Ga-doped SiGe (10% Ge, [Ga] = 10^20.22 cm⁻³) grown at 600 °C by VASP (PBEsol with hybrid band edges) -> base-10 logarithm of the hole concentration per cm³ 20.20, log10 concentration at the solubility limit (at./cm³) 18.78, solute supersaturation Δμ 0.532 eV
Ge:Ga (N_Ga = 10^19.63 cm⁻³, T_growth = 600 °C) by our DFT code (r2SCAN) -> base-10 logarithm of the hole concentration per cm³ 19.63, solute supersaturation Δμ -0.624 eV
SnSe containing 10^17 K atoms/cm³, grown at 300 °C and anion richness 1 (0 = anion-poor, 1 = anion-rich) by VASP (PBEsol with hybrid band edges) -> base-10 logarithm of the hole concentration per cm³ 18.01
BAs containing 10^19.25 Si atoms/cm³, grown at 850 °C and anion richness 1 (0 = anion-poor, 1 = anion-rich) by VASP (PBEsol) -> base-10 logarithm of the hole concentration per cm³ 19.25, log10 of the compensating charge concentration in cm⁻³ 14.96, solute supersaturation Δμ -0.105 eV
Si with 20% Ge, doped with 10^19.15 cm⁻³ Ga, grown at 900 °C by VASP (PBEsol with hybrid band edges) -> base-10 logarithm of the hole concentration per cm³ 19.15, acceptor ionization energy EA 0.0361 eV
GaAs containing 10^19.12 Zn atoms/cm³, grown at 1000 °C and anion richness 0.45 (0 = anion-poor, 1 = anion-rich) by our DFT code (r2SCAN) -> base-10 logarithm of the hole concentration per cm³ 19.12, log10 of the compensating charge concentration in cm⁻³ 13.48, log10 concentration at the solubility limit (at./cm³) 20.74, solute supersaturation Δμ -0.927 eV
magnesium-doped AlSb with a dopant concentration of 10^17.6 cm⁻³, annealed at 450 °C after growth at 600 °C, an anion share of 0.5 and a hydrogen partial pressure of 10^−1 bar by VASP (PBEsol) -> base-10 logarithm of the hole concentration per cm³ 17.54, log10 of the compensating charge concentration in cm⁻³ 13.31, solute supersaturation Δμ -0.512 eV
WS2 containing 10^20.6 Nb atoms/cm³, grown at 1100 °C and anion richness 0.75 (0 = anion-poor, 1 = anion-rich) by VASP (PBEsol) -> base-10 logarithm of the hole concentration per cm³ 20.60, acceptor ionization energy EA 0.110 eV, solute supersaturation Δμ -0.235 eV
InSe containing 10^17.35 Cd atoms/cm³, grown at 650 °C and anion richness 0.85 (0 = anion-poor, 1 = anion-rich) by our DFT code (r2SCAN) -> base-10 logarithm of the hole concentration per cm³ 17.24, log10 of the compensating charge concentration in cm⁻³ 15.32, log10 concentration at the solubility limit (at./cm³) 17.98, solute supersaturation Δμ -0.141 eV
ZnTe, doped with 10^19.42 cm⁻³ P, grown at 600 °C with anion share 0.3 by our DFT code (r2SCAN) -> base-10 logarithm of the hole concentration per cm³ 19.42, acceptor ionization energy EA 0.0447 eV, solute supersaturation Δμ -0.142 eV
GaAs, doped with 10^17 cm⁻³ Be, grown at 650 °C with anion share 0.4 and 10^−1 bar of hydrogen, annealed at 550 °C by our DFT code (r2SCAN) -> base-10 logarithm of the hole concentration per cm³ 16.98, solute supersaturation Δμ -1.13 eV
GaSe containing 10^17 Cd atoms/cm³, grown at 900 °C and anion richness 1 (0 = anion-poor, 1 = anion-rich) by HSE06 defect energies in mass action -> base-10 logarithm of the hole concentration per cm³ 15.78, solute supersaturation Δμ -0.146 eV